First-principles data

Fe₂Mn₅Ni₃(1 1 0) slab (No. 123), 8.1 Å film by PET-OMat-S (machine-learned potential) -> specific surface energy 1.98 J/m^2
F₂O₃Sr₂Ti(1 0 0) slab (No. 129), 9.4 Å film by SevenNet-l3i5 (machine-learned potential) -> specific surface energy 0.59 J/m^2
Al₃In₂P₃Sb₂(112̄0) slab (No. 160), 4.2 Å film by r2SCAN+D4 (remark: doubtful: it includes the strain energy of another functional's geometry) -> specific surface energy 0.55 J/m^2
Ba₂S₃SeTi(0 1 0) slab (No. 71), 7.3 Å film by PBEsol -> specific surface energy 0.50 J/m^2
Hf4CoAg (P4/mmm), (110) surface, 8.9 Å film by LDA (remark: doubtful: it includes the strain energy of another functional's geometry) -> specific surface energy 2.24 J/m^2
GaInLaY(1 1 0) slab (No. 216), 10.5 Å film by optB88-vdW (remark: doubtful: it includes the strain energy of another functional's geometry) -> specific surface energy 0.99 J/m^2
RuTa₅W₄(1 1 0) slab (No. 123), 6.8 Å film by r²SCAN -> specific surface energy 3.18 J/m^2
L12 Pd₃Ti(3 1 1) slab (No. 221), 4.7 Å film by PBEsol -> specific surface energy 2.11 J/m^2
Ni₃PdSc₄(101̄0) slab (No. 166), 6.5 Å film by PET-OMat-S (machine-learned potential) -> specific surface energy 1.35 J/m^2
C₄Ta₂WZr(112̄0) slab (No. 160), 7.9 Å film by MACE-MPA-0 (machine-learned potential) -> specific surface energy 2.58 J/m^2
ordered Mg₀.₅Zn₀.₅Te(1 1 0) slab (No. 122), 11.1 Å film by PBEsol+D3(BJ) (remark: doubtful: it includes the strain energy of another functional's geometry) -> specific surface energy 0.61 J/m^2
CdO(1 0 1) slab (No. 140), 8.0 Å film by N12-SX (remark: doubtful: it includes the strain energy of another functional's geometry) -> specific surface energy 0.59 J/m^2; vs experiment: CdO (Fm-3m): mean surface energy = 0.5 J/m² (rough surface enthalpy from heat of dissolution of powder, heat of solution calorimetry)
SnTi₂(101̄0) slab (No. 194), 16.3 Å film by r2SCAN-L (remark: doubtful: it includes the strain energy of another functional's geometry) -> specific surface energy 1.66 J/m^2
Hf₂NTi(0 1 0) slab (No. 71), 10.2 Å film by PET-MAD-S 1.6 (machine-learned potential) -> specific surface energy 2.09 J/m^2
AuPd₃Sb₆Sn₂(0001) slab (No. 148), 11.3 Å film by r2SCAN+SOC (remark: doubtful: it includes the strain energy of another functional's geometry) -> specific surface energy 0.64 J/m^2
Ge₂HfNi₂(1 0 0) slab (No. 129), 7.5 Å film by PBEsol -> specific surface energy 1.77 J/m^2